First-principles data

According to r²SCAN, MgZr2Cu2 [P4/mbm] has an EFG Vzz (Mg) of 0.97 ×10²¹ V/m², an asymmetry parameter η of the Mg EFG tensor of 0.10, an abs(CQ) for Mg of 4.65 MHz, a highest ν_NQR(Mg) of 1.39 MHz, an EFG Vzz (Zr) of 4.82 ×10²¹ V/m² and an asymmetry parameter η of the Zr EFG tensor of 0.80.